Computed values

Q: What does DFT-r2SCAN give for indium monoarsenide in F-43m ((100) equi-biaxial tensile straining with free Poisson relaxation perpendicular to the plane)?
A: The minimum phonon frequency over q-points commensurate with a small supercell at a biaxial strain of 18% (excluding acoustic modes at Γ, imaginary given as negative) is 1.03 THz.

Q: What does DFT-r2SCAN give for gallium sesquioxide in C2/m (β-Ga₂O₃-type cell with a longest and b shortest, β = 104°, strain applied only perpendicular to the (010) planes, transverse dimensions held constant)?
A: The min. phonon freq. (6% tensile strain, small-supercell q-points, excl. Γ acoustic modes, imaginary if < 0) is 3.00 THz.

Q: What does DFT-r2SCAN give for zirconium disilicide in Cmcm (C49, cell axes c < a < b, shear loading in the (100)[001] system with the other stress components held at zero)?
A: The min. phonon freq. (7% shear strain, small-supercell q-points, excl. Γ acoustic modes, imaginary if < 0) is 3.65 THz and the min. phonon freq. (10.5% shear strain, small-supercell q-points, excl. Γ acoustic modes, imaginary if < 0) is 2.46 THz.

Q: What does DFT-PBEsol give for nickel in Fm-3m (under [100] uniaxial tensile stress)?
A: The min. phonon freq. (12.5% tensile strain, small-supercell q-points, excl. Γ acoustic modes, imaginary if < 0) is 2.29 THz.